compound	symmetry	method	result
BaGe<sub>2</sub>S<sub>5</sub>	No. 227	r2SCAN+rVV10 with independent particles and HSE06's gap, at 589 nm	birefringence at 589 nm (if below the direct band gap) 0.000
Al<sub>2</sub>SrTe<sub>4</sub>	No. 97	r2SCAN+rVV10 with independent particles and HSE06's gap, at 589 nm	birefringence at 589 nm (if below the direct band gap) 0.258; real part of the refractive index at 589 nm (provided the direct gap exceeds the photon energy) 2.82
LiMg<sub>2</sub>N<sub>4</sub>Tc	No. 33	r2SCAN with independent particles and HSE06's gap, at 589 nm	birefringence at 589 nm (if below the direct band gap) 0.041; real part of the refractive index at 589 nm (provided the direct gap exceeds the photon energy) 2.57
CsCdScSe3	Cmcm	r2SCAN with independent particles and HSE06's gap, at 589 nm	birefringence at 589 nm (if below the direct band gap) 0.272; real part of the refractive index at 589 nm (provided the direct gap exceeds the photon energy) 2.56
Cl<sub>6</sub>Mo<sub>4</sub>S<sub>8</sub>Zn<sub>3</sub>	No. 149	r2SCAN+rVV10 with independent particles and HSE06's gap, at 589 nm	birefringence at 589 nm (if below the direct band gap) 0.981; real part of the refractive index at 589 nm (provided the direct gap exceeds the photon energy) 3.14
ScSCl	Pmmn	r2SCAN with independent particles and HSE06's gap, at 589 nm	birefringence at 589 nm (if below the direct band gap) 0.317; real part of the refractive index at 589 nm (provided the direct gap exceeds the photon energy) 2.31
titanite-type CaGeO<sub>5</sub>Ti	No. 14	r2SCAN with independent particles and HSE06's gap, at 589 nm	birefringence at 589 nm (if below the direct band gap) 0.159; real part of the refractive index at 589 nm (provided the direct gap exceeds the photon energy) 2.02
Ca<sub>4</sub>N<sub>4</sub>Ti	No. 2	r2SCAN with independent particles and HSE06's gap, at 589 nm	birefringence at 589 nm (if below the direct band gap) 0.080; real part of the refractive index at 589 nm (provided the direct gap exceeds the photon energy) 2.52
CaOSeZn	No. 186	r2SCAN with independent particles and HSE06's gap, at 589 nm	birefringence at 589 nm (if below the direct band gap) 0.148; real part of the refractive index at 589 nm (provided the direct gap exceeds the photon energy) 2.28
BrOSb	No. 54	r2SCAN with independent particles and HSE06's gap, at 589 nm	birefringence at 589 nm (if below the direct band gap) 0.107; real part of the refractive index at 589 nm (provided the direct gap exceeds the photon energy) 2.34
K2S3	Cmc21	r2SCAN+rVV10 with independent particles and HSE06's gap, at 589 nm	birefringence at 589 nm (if below the direct band gap) 0.490; real part of the refractive index at 589 nm (provided the direct gap exceeds the photon energy) 2.12